DFT results

When octafluorocyclobutane adsorbed on chlorinated rutile TiO2(110), with 2.6 terminal Cl and 2.6 bridging Cl per nm² (coverage 0.87 per nm², intact) is calculated with r2SCAN+rVV10, the shortest bond from adsorbate F to surface Ti is 2.47 Å and the largest change in C-F bond length on adsorption is 0.028 Å.